DFT results

Co2CuPtPd2Si6 in Pm, no. 6; MACE-MPA-0 (machine-learned potential) (remark: doubtful: the cells may differ in a second way, such as a distortion that only some of them made, so their differences needn't come from the stated change); volume 14.4 Å³/atom
Al3MoRu2 in P4/mmm, no. 123; GGA-PBEsol; lowest optical-branch frequency at the BZ center (negative for an imaginary mode) 129.2 cm⁻¹
Ti3NbCN3 in Amm2, no. 38; LAK (remark: doubtful: it includes the strain energy of another functional's geometry); ΔH_f -1.48 eV per atom
SnHgZn2S4 in I-42m, no. 121; HSE; computed energy gap 1.90 eV
PdNi6Cu3Sn2 in P-3m1, no. 164; SevenNet-0 (machine-learned potential); lowest optical-branch frequency at the BZ center (negative for an imaginary mode) 43.29 cm⁻¹
MnNi5Fe2 in I4/mmm, no. 139, biaxially strained by -3% in the (001) plane; GGA-PBEsol; net spin moment 1.35 μB/atom
Ti2PtAl3 in P63/mmc, no. 194; GGA-PBEsol (remark: doubtful); net spin moment 0.04 μB/atom
GdAgIn in P-62m, no. 189, with the lattice vectors of GdCuIn; r²SCAN; net spin moment 2.45 μB/atom
Ti3VS3Se5 in P3m1, no. 156, [1-100] axis strained uniaxially by -1.5%; HSE06+D3(BJ); maximum atom-resolved spin moment 1.246 μ_B
NiAl3 in Pmmm, -2.4% biaxial strain in the (010) plane; r²SCAN; volume 13.4 Å³/atom
BiCrCl6 in C2, no. 5; HSE; net spin moment 0.38 μB/atom
K2Ag2TiSe4 in C222; GGA-PBEsol (remark: doubtful); hole effective mass (harmonic mean over directions) 0.661 m₀